First-principles data

orthorhombic ordered Sn0.4Si0.1Ge0.5 (Imm2) | HSE | energy of mixing from Sn2Si3 and Sn2Ge3 in the Imm2 structure: 0.818 meV/atom